DFT results

[r²SCAN] ordered Hf0.25Ti0.75Se2 (C2/m), under 1 GPa: longest Se–X distance (X = first-shell neighbor) = 2.676 Å, volumetric change = -1.603 %